DFT results

* Cr5Se8 in #164: r²SCAN plasma energy 1.92 eV, v_F,rms 3.29 ×10⁵ m/s, ρ·λ 46.5 ×10⁻¹⁶ Ω m², minimum plasma frequency 1.45 eV, highest plasma frequency ω_p in any direction 2.12 eV, best-axis ρλ 38.5 ×10⁻¹⁶ Ω m²
* HfZr2Fe9 in R-3m: r²SCAN unsigned quadrupole coupling constant (QCC) of Zr 5.83 MHz, Zr NQR frequency ν_NQR (highest line) 1.75 MHz